First-principles data

Compound & Space group & Theory & L* & CIELAB a* & CIELAB b* & CIELAB chroma C* \\
\hline
zinc blende gallium bismide & - & r²SCAN+rVV10 & 69 & 3 & 0.00 & 3 \\
cubic Cu3ZnNi4O12 (copper zinc nickel oxide) & Im-3, No. 204 & r²SCAN+U & 61 & 7 & -5 & 9 \\
orthorhombic Ba-Cu-Ag compound Ba4Cu3Ag & Pmm2, No. 25 & r2SCAN meta-GGA & 78 & 2 & 12 & 12 \\
monoclinic Na3CuAs3 (sodium copper arsenide) & C2/m, No. 12 & r2SCAN meta-GGA & 62 & 5 & 0.00 & 5 \\
YRh2Sn & P4/mmm & r2SCAN meta-GGA & 79 & -2 & 14 & 14 \\
TiFe6Ge & P4/mmm & r2SCAN meta-GGA & 77 & 2 & -1 & 2 \\
Mo2N & I41/amd & r2SCAN meta-GGA & 80 & -2 & -1 & 2 \\
hexagonal Y-Ni-Ga compound YNi4Ga6 & P-6m2, No. 187 & r2SCAN meta-GGA & 80 & 1 & 9 & 9 \\
CaBi2Cu2O4Te2 & I4/mmm & r²SCAN+rVV10 & 39 & -1 & -19 & 19 \\
monoclinic YSc5P6 (yttrium scandium phosphide) & C2/m, No. 12 & r2SCAN meta-GGA & 70 & 1 & 1 & 2 \\
PdPt2Bi4 & C2/m & r²SCAN+rVV10 & 85 & 0.00 & 7 & 7 \\
tetragonal Zr-Rh-Cu compound ZrRh2Cu & P4/mmm, No. 123 & r2SCAN meta-GGA & 81 & -3 & -3 & 4 \\
tetragonal HfPd7Ge2 (hafnium palladium germanide) & I4/mmm, No. 139 & r2SCAN meta-GGA & 81 & -3 & 0.00 & 3 \\
tetragonal TmPt2Si2 (thulium platinum silicide) & I4/mmm, No. 139 & r2SCAN meta-GGA & 76 & -1 & 5 & 5 \\
cubic Ti-Pt-Sn compound Ti6PtSn & Pm-3, No. 200 & r2SCAN meta-GGA & 80 & 4 & 7 & 8 \\
ScZr2Pd2 & P4/mbm & r2SCAN meta-GGA & 80 & 0.00 & 14 & 14 \\
tetragonal Sr-La-Ag compound SrLa4Ag5 & P4/mmm, No. 123 & r2SCAN meta-GGA & 77 & -5 & 9 & 10 \\
tetragonal Ca2 P1 Sb2 Sc2 & I4/mmm, No. 139 & r²SCAN+rVV10 & 67 & 3 & -7 & 8 \\
hexagonal Sc-Ni-Sn compound ScNiSn & P-62m, No. 189 & r2SCAN meta-GGA & 76 & -1 & 1 & 1 \\
rhombohedral ordered ThSb0.8As0.2 & R-3m, No. 166 & r²SCAN+rVV10 & 61 & -1 & -11 & 11 \\
Y2Pt2Ag & P4/mbm & r2SCAN meta-GGA & 73 & 5 & -1 & 5 \\
tetragonal Ag2 Cu1 Se4 Te1 & I-4, No. 82 & r²SCAN+rVV10 & 68 & 4 & 6 & 7 \\
tetragonal Rh-Nb-Sn compound Rh2NbSn & I4/mmm, No. 139 & r2SCAN meta-GGA & 76 & 1 & -4 & 4 \\
hexagonal C2 Ge1 Ni1 V4 & P-6m2, No. 187 & r2SCAN meta-GGA & 80 & -1 & 3 & 3 \\
cubic Sr-La-Ni compound SrLa3Ni & Pm-3m, No. 221 & r2SCAN meta-GGA & 78 & 3 & -2 & 3 \\
monoclinic Sc5NbC4 (scandium niobium carbide) & C2/m, No. 12 & r2SCAN meta-GGA & 72 & 2 & 13 & 13 \\
Ta3W & P2/m & r2SCAN meta-GGA & 75 & 0.00 & 0.00 & 0.00 \\
rhombohedral Rh-Zn compound Rh2Zn5 & R-3m, No. 166 & r2SCAN meta-GGA & 78 & 0.00 & 8 & 8 \\
tetragonal Ca2Au3InGe4 (calcium gold indium germanide) & P-4m2, No. 115 & r2SCAN meta-GGA & 76 & 1 & 0.00 & 1 \\
rhombohedral Rb-Pd-Hg compound Rb2Pd2Hg & R-3m, No. 166 & r²SCAN+rVV10 & 67 & -2 & 4 & 4 \\
cubic RhIrZnSi (rhodium iridium zinc silicide) & F-43m, No. 216 & r2SCAN meta-GGA & 74 & 1 & -1 & 1 \\
tetragonal Sr-Pt-In compound Sr5Pt2In & I4/mcm, No. 140 & r2SCAN meta-GGA & 78 & -2 & 4 & 4 \\